First-principles data

- Ba2GaSbO6 in Fm-3m: r2SCAN (remark: doubtful) average high-frequency dielectric constant 4.555, mean long-wavelength refractive index 2.134
- K5AuIBr3 in Cm: r2SCAN average high-frequency dielectric constant 2.752, mean long-wavelength refractive index 1.659